Calculated properties

otherwise hydrogen-terminated germanium (001)-2×1 surface in which the first atom shares its dimer with one antimony atom, reaction Cl* + H* → HCl(g) (recombinative desorption) at neighbouring atoms of two dimers in one row (Ge-Cl and Ge-H), bare Sb (no H), cell area 2.56 nm² by r²SCAN+rVV10 => zero-point energy correction to the reaction energy to the separated products -0.06 eV
hydroxylated α-cristobalite SiO2(101) with 4.9 single silanols per nm², reaction O-Mg(C5H5)* + NH3 → O-Mg(NH2)* + CpH (co-reactant's ligand exchange; following O-H* + MgCp2 → O-Mg(C5H5)* + CpH; the grafted Mg is bonded to one O and one OH of the surface), periodic surface cell, 1.63 nm² by rev-vdW-DF2//r²SCAN+rVV10 (remark: r2SCAN+rVV10 missed its lab check on barriers) => activation energy from the adsorbed state 1.28 eV, apparent barrier referenced to separated reactants 0.24 eV
the reaction CCHCO* → CHC* + CO* on Ni(111) by r²SCAN+rVV10//rev-vdW-DF2 (remark: the same calculation in rev-vdW-DF2 missed its lab check) => transition-state energy relative to the adsorbed reactant 0.58 eV
vacant surface lattice site on (111)-oriented fcc Ir, ideal bulk termination by r²SCAN (remark: this method missed its lab check on pure metals' adatoms) => migration energy E_m 2.27 eV, activation energy of diffusion, formation plus migration 3.86 eV
regular Ga-O bond near the interface of amorphous SiO2 on β-Ga2O3(010), 1.5 Å into the β-Ga2O3 from interface 1, total charge 0, reaction: Ga-O + H2 → Ga-H + H-O by HSE06 + transition-state theory with a kT/h prefactor (remark: one path at one site in one model; not checked against measurements) => order of magnitude, log10(k/s⁻¹), of the forward rate with zero-point vibrational energy correction at 125 °C -2.9, order of magnitude, log10(k/s⁻¹), of the forward rate with zero-point vibrational energy correction at 400 °C 3.8, base-10 logarithm of the reverse rate constant (s⁻¹) including zero-point energy at 125 °C 4.2, base-10 logarithm of the reverse rate constant (s⁻¹) including zero-point energy at 400 °C 8.0
bare Cu(100), ordered monolayer of the thiol C8H18S (R-SH → RS* + ½ H2, R = octyl), 5.26 molecules per nm², 2 per cell by optB88-vdW on rev-vdW-DF2 geometries (remark: this kind of calculation missed its lab check; without the metal adatoms that real thiolates bind; such changes were mostly too negative; noisy by about 0.05 eV) => change in work function after coating (Δφ) -1.69 eV
dissociation of adsorbed Al(CH3O)I2 into Al(CH3O)I* and I* on Al-terminated Al3Ta(110) by optB88-vdW//rev-vdW-DF2 (remark: this method puts whole depositions too far uphill) => ΔE of reaction with adsorbates at infinite separation 0.47 eV
van der Waals stack of 8 WS2 monolayers in AbA BcB CaC AbA BcB CaC AbA BcB registry, site order: bottom to top, uppercase = anion by HSE06 on r²SCAN+rVV10 geometries (remark: not checked against measurements) => contribution of layer 6 from the bottom to the valence band maximum 32 %, contribution of layer 7 from the bottom to the valence band maximum 38 %, contribution of layer 8 from the bottom to the valence band maximum 12 %, E_C(K) − E_vac,top -4.145 eV, contribution of layer 1 from the bottom to the conduction band minimum 100 %, contribution of layer 2 from the bottom to the conduction band minimum 0.00 %
zincblende BP, Sb_B, 1×10²⁰ cm⁻³ of defects in the +2 charge state, neglecting phonon-carrier scattering by HSE06 (partly with r²SCAN force constants) + T-matrix and Boltzmann transport (remark: the same calculation in r2SCAN missed its lab check on dopants that give free carriers; from a small supercell, whose images affect the defect strongly) => relative lowering of the 300 K lattice thermal conductivity 72 %, increase in thermal resistivity at room temperature 4.9 m K/kW
interstitial H in amorphous In-Ga oxide (In:Ga = 2:1), 180-atom sample no. 2 by r²SCAN (remark: a learned potential made the glass; not checked against measurements; the RPA puts such levels lower in energy) => position of the (+1/-1) defect level below the bottom of the conduction band (energetically most favourable site for each charge, hydride centres only at -1) -1.28 eV
Ta5B6 (#65), geometry optimized at the r²SCAN level, axis convention a < c < b by LAK => ballistic conductance per unit area across the (001) plane 0.563 ×10¹⁵ S/m², ballistic conductance per unit area across the (100) plane 0.603 ×10¹⁵ S/m², ballistic conductance per unit area across the (010) plane 0.547 ×10¹⁵ S/m², ballistic conductance per unit area across the (110) plane 0.605 ×10¹⁵ S/m², ballistic conductance per unit area across the (101) plane 0.573 ×10¹⁵ S/m², ballistic conductance per unit area across the (011) plane 0.563 ×10¹⁵ S/m²
H_i defect in amorphous In-Ga-Zn oxide, cation ratio In:Ga:Zn = 1:1:4, mean value over the sites by HSE06 + transition-state theory with r²SCAN prefactors (remark: a learned potential made the glass; not checked against measurements; in r2SCAN it would probably ionise first at some sites) => log₁₀ Γ (Γ in s⁻¹), minimum-barrier H hop between metal sites, charge -1, T = 100 °C 3.4, log₁₀ Γ (Γ in s⁻¹), minimum-barrier H hop between metal sites, charge -1, T = 250 °C 6.1, log₁₀ Γ (Γ in s⁻¹), minimum-barrier H hop between metal sites, charge -1, T = 400 °C 7.7
hydroxylated m-ZrO2(-111) at a bridging OH coverage of 4.5 nm⁻², surface Zr atom (bonded to 7 O; 1.6 Å below the adsorbate-free surface's top heavy atom) beside reacted HCOOH (split into CHO2 (on Zr) and H (on O)), at a coverage of 0.75/nm² by r²SCAN+rVV10 (remark: other products may be lower) => shortest Zr–O bond length 2.04 Å, d_max(Zr–O) 2.34 Å
Al adatom on a free-standing 1H-WS2 monolayer with a nearest-neighbour S divacancy in the top layer, binding site reached from above, in-plane periodic sheet, 79 atoms per cell excluding the adatom by HSE06+rVV10 on r²SCAN+rVV10 geometries => highest occupied level relative to vacuum on the atom side -5.78 eV, lowest unoccupied level relative to vacuum on the atom side -4.69 eV
AlN (wurtzite), Mg content 25% and V content 12.5% of cation sites, σ = 0, single SQS configuration, Al30Mg12V6N48 by r²SCAN (remark: not checked against measurements) => a-axis lattice constant 3.183 Å, lattice constant c 5.033 Å
bare Rh(111) slab, surface Rh atom (bonded to 9 Rh, and to S of the adsorbate; 0.1 Å above the adsorbate-free surface's top heavy atom) beside reacted H2S (split into S (on Rh) and 2 × H (on Rh)), at a coverage of 1.01/nm² by r²SCAN on r²SCAN+rVV10 geometries (remark: other products may be lower) => ground-state Bader charge of Rh 0.02 e, Bader charge of Rh with the core hole (hole charge included) -0.10 e
gas-phase ion-pair dissociation e⁻ + SnHF2 → SnHF⁺ + F⁻ + e⁻ by ωB97M-V//ωB97X-D3(BJ) (remark: not checked against measurements) => reaction threshold energy from thermochemistry at 0 K 9.52 eV
gas-phase reaction AsCl3 → AsCl2 + Cl by ωB97M(2)//PBE0-D3(BJ) => bond dissociation enthalpy, ΔH_298 307.1 kJ/mol
oxygen-deficient La-doped rutile TiO2 (2 Ti-site La and 1 O vacancy in 8 f.u.), most stable arrangement found, (110)-oriented film, 0% in-plane biaxial strain, P1 symmetry, axes of the ideal rutile cell, a ≤ b by LDA (remark: the same calculation in PBEsol on the r2SCAN+rVV10 structure missed its lab check; the rutile cell is partly reconstructed; for one orientation of the dopants) => optical dielectric constant ε_opt (E ∥ a) 5.01, ε_∞ along b 5.13, high-frequency relative permittivity parallel to the c axis 5.51
monoclinic HfO2 (P21/c), Si on Hf's site next to interstitial H, charge 0, spin 1/2, about C1 symmetry, nucleus: O with 1 Si at 1.64 Å and 2 Hf at 2.11 to 2.21 Å, 1.64 Å from the atom with the most spin by HSE (remark: this charge is never the stable one) => smallest-magnitude principal value of the ¹⁷O hyperfine tensor -35.1 MHz, ¹⁷O principal hyperfine coupling constant (middle by magnitude) -36.2 MHz, principal component of A(¹⁷O) with the largest absolute value -61.3 MHz, core-polarization contribution to the ¹⁷O isotropic hyperfine coupling constant 5.80 MHz
isolated Nb⁰–Bi⁰ atom pair, lowest-lying state found, measured from the free-atom dissociation limit by scalar-relativistic MP2 (remark: not checked against measurements; lacks spin-orbit coupling, which matters here; less sure, as one determinant describes the pair poorly) => interaction energy ΔE_int at 1.5 Å 40.68 eV
Cu in hcp Ru at the symmetric tilt grain boundary with boundary plane (10-13) and rotation axis [1-210], areal solute density 1/0.67 nm⁻² by r²SCAN (remark: not checked against measurements; the host has moments that may be an artifact) => free surface segregation energy E_seg (bulk Ru substitutional reference, as-cleaved solute site, exothermic negative) -1.18 eV
C (#227), O_C–O_C center, charge -2, atom: O with 2 C at 1.36 to 1.37 Å, part of the defect by r²SCAN ΔSCF (remark: such values missed their lab check) => O 1s XPS chemical shift vs. interstitial O (q = 0) -2.06 eV, O 1s initial-state CLS vs. O_i (q = 0) -1.56 eV, final-state contribution to the O 1s core-level shift relative to interstitial O in charge state 0 -0.50 eV
single N2 molecule in an interstitial position in amorphous 1:5 In-Ga oxide, relative to N2 gas with E_F at the conduction band minimum, for a void-adjacent site whose q = 0 configuration is molecular N2 with neither N metal-bound by DD-PBE0 (remark: a learned potential made the glass; not checked against measurements; without dispersion; one site in one model) => ΔE_f (charge 0) 1.45 eV
amorphous Ga-Zn-O with Ga:Zn = 2:1, O atom (bonded to 3 Ga; 2.22 Å from the defect) at an O vacancy holding two H (charge +2; as one H on metal and a hydroxyl; the missing O was bonded to 3 Ga; nearest metals Ga at 1.6 Å, Ga at 2.0 Å, Ga at 2.3 Å, Zn at 3.1 Å and Ga at 3.2 Å) by r²SCAN (remark: such values missed their lab check; a learned potential made the glass) => ¹⁷O quadrupole coupling C_Q (eQV_zz/h) 5.52 MHz, EFG asymmetry parameter η 0.54
gas-phase ion-pair dissociation e⁻ + GaF2 → GaF⁺ + F⁻ + e⁻ by CCSD(T)//ωB97X-D3(BJ) (remark: not checked against measurements) => reaction threshold energy from thermochemistry at 0 K 10.17 eV
the reaction CH3CH(CH2)NC(CH3)NCH(CH3)CH3* → CH3CH(CH3)NC(CH3)NC(CH2)CH3* + H* on Al-terminated θ-CuAl2(001) by harmonic transition-state theory on r²SCAN+rVV10//rev-vdW-DF2 (remark: the same calculation in rev-vdW-DF2 missed its lab check on barriers) => log10(k_f/s⁻¹) at 200 °C 4.3, log10(k_f/s⁻¹) at 300 °C 5.8, log10(k_f/s⁻¹) at 400 °C 6.9, log₁₀(k_−1/s⁻¹), reverse step, per site with θ = 1 for each reacting adsorbate, T = 300 °C 7.5
dissociation of an isolated CH2ClI molecule into CH2I and Cl⁻ upon capture of a free electron by ωB97M-V//ωB97X-D3(BJ) (remark: not checked against measurements) => reaction threshold energy from thermochemistry at 0 K -0.20 eV
CH2* dissociation to CH* + H* over the Ru/Si-terminated CsCl-type RuSi(110) slab by rev-vdW-DF2 (remark: not checked against measurements) => ΔE of reaction with adsorbates at infinite separation 0.05 eV
Ti_2 cluster on the clean Ta-terminated θ-TaN(0001) surface, putative global minimum, unreacted with the surface by RPBE (remark: the same calculation in r2SCAN+rVV10 missed its lab check) => binding energy per atom relative to isolated adatoms (positive = bound) -0.07 eV, E_(N−1) + E_1 − E_N (adsorbed clusters and isolated adatom) -0.15 eV, formation energy per atom relative to the bulk metal 0.03 eV, E_b/n relative to isolated gas-phase atoms (positive = bound) 4.79 eV
threefold-coordinated Si atom with one dangling bond and three C neighbours, near the interface between Al2O3 and 4H-SiC(0001), 0.8 Å into the 4H-SiC from interface 1, the Si face, (0001), of 4H-SiC against Al2O3, total charge 0, reaction: Si• + H2O → Si-OH + H by LC-ωPBE (remark: one path at one site in one model; an end point may not be fully relaxed; more than one step, with one saddle converged; not checked against measurements) => barrier for the forward reaction 0.65 eV
short-circuited SrMoO3(001)/wurtzite AlN(0001)/SrMoO3(001) capacitor with SrO-terminated electrodes, 8 cation planes thick, cubic perovskite SrMoO3 strained to fit the film, single domain by spin-polarized r²SCAN+rVV10 on geometries relaxed without spin (remark: the same calculation in HSE06 missed its lab check; an electrode reconstructed; an interface reacted; sensitive to spin) => φ_Bn at the interface where P points from the electrode into the film 4.05 eV, conduction-band offset from the electrode Fermi level (P toward the interface) -0.02 eV, Φ_p (P pointing away from the interface) 0.76 eV, Φ_p (P pointing toward the interface) 4.82 eV